Calculated properties

When the Sr2ZrTiO6 (100) surface (I4/m, no. 87) (t_film = 8.4 Å) is calculated with PBE, the ionization potential is 6.13 eV. When the (111) surface of Co3Cu (Pm-3m) (8.2 Å film) is calculated with PBEsol, the net magnetic moment is 1.31 μB per atom. We ran LDA on a Ta dopant on a Mo site (site 4 of 4) in Mo4IrPt3 (Pmm2, no. 25) (Ta doping level: 25%) (remark: doubtful: the average over energy may be far from the value at the Fermi level itself, and can even change the other way) and found that its density of states within about 0.4 eV of the Fermi level is 0.644 states/eV per atom. We ran PBE on the ordered In0.5Ga0.5N (010) surface (R-3m, no. 166) (t_film = 9.5 Å) and found that its work function is 4.70 eV.